Simulation summary

When an inhibitor layer of 1,3-dimethylimidazol-2-ylidene (bound by IMe → C5H7N2* + ½ H2) on bare Cu(111) (1.48 nm² cell) is calculated with rev-vdW-DF2//r2SCAN+rVV10 (remark: r2SCAN+rVV10 missed its lab check on layers' densities and losses), the reaction energy per additional molecule on increasing the coverage from 0 to 0.7 nm⁻² is -0.97 eV, the reaction energy per additional molecule on increasing the coverage from 0.7 to 1.3 nm⁻² is -0.89 eV, the reaction energy per additional molecule on increasing the coverage from 1.3 to 2 nm⁻² is -0.80 eV, the reaction energy per additional molecule on increasing the coverage from 2 to 2.7 nm⁻² is -0.70 eV, the reaction energy per additional molecule on increasing the coverage from 2.7 to 3.4 nm⁻² is -0.24 eV and the reaction energy per additional molecule on increasing the coverage from 3.4 to 4 nm⁻² is 0.03 eV.
When an inhibitor layer of pyrrole (bound by pyrrole → C4H4N* + H*, opening a bond of the surface) on amorphous Si3N4 surface with 4.3 NH2 nm⁻² and 4.3 NH nm⁻² (1.16 nm² supercell) is calculated with r2SCAN+rVV10 (remark: this method missed its lab check on layers' densities and losses; one more molecule would fit; one patch of a glass that a learned potential made; sensitive to the site; the slab has a lower form; this layer may not form), the reaction energy per additional molecule on increasing the coverage from 0.9 to 1.7 nm⁻² is -1.13 eV and the reaction energy per additional molecule on increasing the coverage from 1.7 to 2.6 nm⁻² is -0.03 eV.
We ran optB88-vdW on rev-vdW-DF2 geometries on an ordered monolayer of the phosphonic acid C18H39O3P (R-PO(OH)2 → RPO3H* + H*, R = octadecyl, H* on a surface anion) on clean monoclinic HfO2(-111) (remark: not checked against measurements; a small difference, which magnifies errors; at one density or more, a proton has passed between the heads, so the equation gives their average form; at one density or more, protons moved, so the layer isn't quite the equation's product) and found that its incremental reaction energy per added molecule (2.29 → 4.58 nm⁻², negative if exothermic) is -3.9 eV.
We ran BEEF-vdW on rev-vdW-DF2 geometries on an ordered monolayer of the phosphonic acid C6H7O3P (R-PO(OH)2 → RPO3* + H2, R = phenyl) on adsorbate-free W(110) surface (remark: not checked against measurements; a small difference, which magnifies errors) and found that its incremental reaction energy per added molecule (3.54 → 4.04 nm⁻², negative if exothermic) is -4.0 eV and its incremental reaction energy per added molecule (4.04 → 4.72 nm⁻², negative if exothermic) is -2.3 eV.
We ran RPBE//r2SCAN+rVV10 on an inhibitor layer of (dimethylamino)trimethylsilane (bound by SiMe3(NMe2) → SiC3H9* + C2H6N*) on bare (001) face of TiSi2 in the C54 structure (Strukturbericht notation) (1.57 nm² supercell) (remark: r2SCAN+rVV10 missed its lab check on layers' densities and losses; the slab has a lower form) and found that its reaction energy per additional molecule on increasing the coverage from 0 to 0.6 nm⁻² is 0.16 eV and its reaction energy per additional molecule on increasing the coverage from 0.6 to 1.3 nm⁻² is 0.55 eV.
We ran rev-vdW-DF2//r2SCAN+rVV10 on an inhibitor layer of butyltrihydroxysilane (bound by Si(nBu)(OH)3 → SiC4H11O3* + ½ H2) on TiN (100), bare (1.78 nm² supercell) (remark: r2SCAN+rVV10 missed its lab check on layers' densities and losses; its electronic state is in doubt) and found that its reaction energy per additional molecule on increasing the coverage from 0 to 0.6 nm⁻² is -2.26 eV, its reaction energy per additional molecule on increasing the coverage from 0.6 to 1.1 nm⁻² is -2.93 eV, its reaction energy per additional molecule on increasing the coverage from 1.1 to 1.7 nm⁻² is -2.78 eV, its reaction energy per additional molecule on increasing the coverage from 1.7 to 2.2 nm⁻² is -2.81 eV, its reaction energy per additional molecule on increasing the coverage from 2.2 to 3.4 nm⁻² is -2.52 eV and its reaction energy per additional molecule on increasing the coverage from 3.4 to 3.9 nm⁻² is -2.72 eV.
When an ordered monolayer of the amine C6H7N (R-NH2 → RNH2*, R = phenyl) on adsorbate-free Mo(110) surface is calculated with r2SCAN+rVV10 on rev-vdW-DF2 geometries (remark: not checked against measurements; a small difference, which magnifies errors), the incremental reaction energy per added molecule (3.58 → 4.09 nm⁻², negative if exothermic) is 0.9 eV and the incremental reaction energy per added molecule (4.09 → 4.77 nm⁻², negative if exothermic) is 0.0 eV.
When an inhibitor layer of methanesulfonic acid (bound by MeSO3H + OH* → CH3SO3* + H2O) on amorphous Al2O3 with 7.2 OH/nm² (1.11 nm² supercell) is calculated with HSE06-D3(BJ)//r2SCAN+rVV10 (remark: r2SCAN+rVV10 missed its lab check on layers' densities and losses; one patch of a glass that a learned potential made; the slab has a lower form), the reaction energy per additional molecule on increasing the coverage from 0 to 0.9 nm⁻² is -1.46 eV, the reaction energy per additional molecule on increasing the coverage from 0.9 to 1.8 nm⁻² is -1.30 eV, the reaction energy per additional molecule on increasing the coverage from 1.8 to 2.7 nm⁻² is -0.93 eV, the reaction energy per additional molecule on increasing the coverage from 2.7 to 3.6 nm⁻² is -0.87 eV and the reaction energy per additional molecule on increasing the coverage from 3.6 to 4.5 nm⁻² is 0.16 eV.